(0001) surface of fluorinated α-Al2O3, 10.2 F atoms/nm², top Al atom (originally bonded to 3 F and 3 O) carrying 2 Cl (the surface has 2 F fewer), with surface reconstruction, 1.37 nm² surface cell
functional: r2SCAN+rVV10
remark: a state may be metastable; the starting site has a lower form; the surface has many rebuilt forms, and lower ones may exist
Bader net atomic charge (NAC) of Al: 2.58 e
combined Bader charge of the ligands: -1.62 e
Al atom outward displacement: -0.09 angstrom
length of the shortest bond between Al and a surface atom: 1.74 angstrom
remaining surface coordination of the Al atom, ligands excluded: 4

α-AlF3, (11-20) surface, top Al atom (originally bonded to 5 F) carrying 1 acac (the surface has 1 F fewer), 1.39 nm² surface cell
functional: r2SCAN+rVV10
Bader net atomic charge (NAC) of Al: 2.64 e
combined Bader charge of the ligands: -0.81 e
Al atom outward displacement: 0.19 angstrom
length of the shortest bond between Al and a surface atom: 1.84 angstrom
remaining surface coordination of the Al atom, ligands excluded: 4